r²SCAN+SOC gives PtSO4 (I222) a r2SCAN band gap with spin-orbit coupling of 1.92 eV.
r²SCAN+SOC predicts that Tl5PaS5 (C2/m) has a r2SCAN band gap with spin-orbit coupling of 1.35 eV.